First-principles data

Q: What does isotropic Eliashberg theory in r²SCAN give for YScS2 (No. 227)?
A: The r2SCAN superconducting transition temperature from isotropic Eliashberg theory is 5.5 K.

Task: estimate the DFT-r2SCAN result for Ag16O5 (P-42m).
Answer: volumetric mass density 8.23 g cm⁻³, ΔE vs. competing phases 39 meV/atom, crystal binding energy relative to isolated atoms 2.95 eV per atom and DOS(EF) 0.06 per eV per atom

Task: estimate the DFT-r2SCAN result for K2TaNbO6 (No. 160).
Answer: cell volume per atom 12.8 Å³/atom

Q: What does DFT-HSE06 give for LaAcF6 (No. 200)?
A: The calculated energy gap is 8.14 eV.

Task: estimate the DFT-r2SCAN result for tantalum mononitride (No. 189).
Answer: ħω_p (r²SCAN) 3.24 eV, electrical resistivity of a square nanowire 8 nm wide at room temperature (r2SCAN) 30.8 μΩ cm, phonon contribution to the resistivity at 77 K (Ziman formula, r2SCAN meta-GGA) 1.19 μΩ cm, r2SCAN phonon-limited TCR at room temperature 0.44 % per K, r2SCAN Drude scattering time τ at room temperature 40.5 fs and resistivity anisotropy ρ_max/ρ_min 1.05

Task: estimate the DFT-r2SCAN result for rhombohedral cesium lead trifluoride.
Answer: total magnetic moment per atom 0.00 μB per atom

Task: estimate the HSE06, on the structure from r²SCAN result for BeSiAs2 (No. 115).
Answer: high-frequency dielectric constant (HSE06) 9.48

Task: estimate the DFT-r2SCAN result for ThB2C2 (No. 140).
Answer: cell volume per atom 11.2 Å³/atom